DFT results

GaInZn4O7 [#194], (0001) slab, terminated by a half-occupied layer of GaO, with O beneath, from the bulk band edges; HSE; EA 4.34 eV
In2(CN2)3 [R-3c], (10-11) surface, ending in CN2 over InN, from the bulk band edges; r²SCAN; EA 4.54 eV
Zn3CdS4 [#215], (210) slab, terminated by a half-occupied layer of Zn, with S, Zn (out of CdZn) and S beneath, from the bulk band edges; HSE; EA 3.51 eV
CrGeWO6 [#102], (110) slab, terminated by O (out of 3 O), with 2 O (out of 3 O) and Cr2Ge2W2O6 beneath, from the bulk band edges; r2SCAN+U; EA 4.93 eV
MgCd3O4 [P-43m], (210) surface, ending in half a plane of Cd over O, Mg (out of MgCd) and O, from the bulk band edges; r²SCAN; EA 4.59 eV
cadmium pyrophosphate (Cd2P2O7) [#2], (011) slab, terminated by a half-occupied layer of O, with Cd beneath, from the bulk band edges; r²SCAN; EA 4.16 eV
TiBa3O5 [#140], (100) slab, Ba-terminated, with 2 O beneath, from the bulk band edges; r²SCAN; EA -1.12 eV
thallium fluoride (TlF) [#57], (201) slab, Tl-terminated, with F beneath, from the bulk band edges; HSE; EA 2.58 eV
huntite-type lanthanum scandium borate, (11-23) slab, terminated by 2 O, with B, a half-occupied layer of Sc, a half-occupied layer of O, a half-occupied layer of O, Sc, a half-occupied layer of B, O, a half-occupied layer of O and O beneath, from the bulk band edges; HSE; EA 1.08 eV
Al2La4O9 [#14], (001) slab, terminated by 2 O, with La, La, O, a half-occupied layer of O and Al beneath, from the bulk band edges; HSE; EA 0.41 eV
tetragonal spinel V2MnO4 [#88], (101) slab, terminated by a half-occupied layer of V, with Mn beneath, from the bulk band edges; r2SCAN+U; EA 2.13 eV
SrLi2GeS4 [#121], (101) slab, terminated by a half-occupied layer of Sr, with S beneath, from the bulk band edges; HSE; EA 1.94 eV
SnCuY3S7 [#173], (10-10) slab, S-terminated, with S and Y beneath, from the bulk band edges; HSE; EA 3.65 eV
Bi4SeS5 [C2/m], (11-2) surface, ending in Bi2S2 over SeS, from the bulk band edges; r2SCAN+rVV10; EA 4.44 eV
beta-AlCaNaF6, (10-10) slab, F-terminated, with F, F and NaCaAl beneath, from the bulk band edges; r²SCAN; EA 1.63 eV
indium titanate (In2TiO5) [#62], (101) slab, TiO2-terminated, with InO beneath, from the bulk band edges; HSE; EA 4.03 eV
Y(SO4)(OH) [P21/c], (100) surface, ending in OH over O and O, from the bulk band edges; r²SCAN; EA 1.60 eV
Ba4TeSe2S [#74], (013) slab, terminated by a half-occupied layer of Ba, with Se3S beneath, from the bulk band edges; r2SCAN+rVV10; EA 1.68 eV
Hf3Cu2Tl2Se8 [#12], (001) slab, Se-terminated, with Hf and Se beneath, from the bulk band edges; r2SCAN+rVV10; EA 4.59 eV
HoTeO3Cl [#62], (010) slab, O-terminated, with HoTeOCl beneath, from the bulk band edges; r²SCAN (remark: 4f levels left out); EA 3.20 eV
GaAgTeSe [#9], (11-1) slab, Ag-terminated, with Se beneath, from the bulk band edges; r2SCAN+rVV10; EA 4.58 eV
MnKAs [#129], (001) slab, K-terminated, with As beneath, from the bulk band edges; HSE (remark: The ionisation energy lies outside the usual range, so it may be wrong); EA -0.08 eV
MoScF6 [#225], (100) slab, terminated by a half-occupied layer of F, with ScMoF4 and 2 F beneath, from the bulk band edges; r2SCAN+U; EA 4.00 eV
BeZnGe2N4 [#82], (101) slab, terminated by a half-occupied layer of Zn, with N beneath, from the bulk band edges; r²SCAN; EA 3.22 eV